HSE06 hybrid DFT predicts that Sc2SiSe (Cmcm) has a theoretical band-gap energy of 0.00 eV.
r2SCAN meta-GGA predicts that Sr2BeSi (R3m) has a theoretical band-gap energy of 0.00 eV.
r2SCAN meta-GGA gives KCuNi2O6 (Cmcm) a theoretical band-gap energy of 1.21 eV.
r²SCAN+rVV10 gives HgOS (I-4) a theoretical band-gap energy of 0.29 eV.